Computed values

r2SCAN+rVV10 predicts that La3AlGe3 (Imm2) has a shear modulus of 43 GPa and an elastic modulus (E) of 108 GPa.
r2SCAN+rVV10 predicts that the strontium manganese oxide Sr5Mn5O13 (No. 83) has a shear modulus of 92 GPa and an elastic modulus (E) of 228 GPa.
DFT (r2SCAN) gives the Y-Rh-Zn compound YRhZn2 (No. 63) a ρ_calc of 7.53 g/cm^3, a ΔE vs. competing phases of 46 meV/atom, an atomization energy per atom of 3.72 eV per atom and a D(EF) of 0.53 per eV per atom.
DFT (r2SCAN) gives the uranium hafnium nitride UHf4N6 (No. 63) a magnetic moment of 0.00 μB per atom.